| crystal | symmetry | case | theory | remark | result | experiment |
|---|---|---|---|---|---|---|
| MoSSe | - | Cl substituting for Se in a sheet, 12.5% Cl | HSE06 | doubtful | calculated widest gap near the Fermi level 0.908 eV | - |
| molybdenum selenide (MoSe₂) | - | 2D slab | HSE06 | - | calculated widest gap near the Fermi level 2.137 eV; calculated gap between filled and empty levels 2.137 eV | - |
| cubic perovskite SrZrO₃ | - | - | LDA | - | calculated widest gap near the Fermi level 3.287 eV; calculated gap between filled and empty levels 3.287 eV | - |
| BiSeCl | Pnma | - | r²SCAN | - | calculated widest gap near the Fermi level 1.805 eV; calculated gap between filled and empty levels 1.805 eV | - |
| hafnium titanium oxide (HfTi₃O₈) | Cm | - | r2SCANh | - | calculated widest gap near the Fermi level 4.151 eV; calculated gap between filled and empty levels 4.151 eV | - |
| GeBi₂Te₄ | R3m | - | optB88-vdW | - | calculated widest gap near the Fermi level 0.346 eV; calculated gap between filled and empty levels 0.346 eV | GeBi2Te4 (trigonal, R-3m): band gap 0.19 eV |
| CaSnSiO5 | C2/c | - | HSE06@PBE | - | calculated widest gap near the Fermi level 4.947 eV; calculated gap between filled and empty levels 4.947 eV | - |
| lithium arsenide (Li₃As) | Fm3̄m | neutral vacant Li site (next to 8 Li), simulation box of 64 atoms | LDA | - | calculated widest gap near the Fermi level 1.168 eV; calculated gap between filled and empty levels 0.000 eV | - |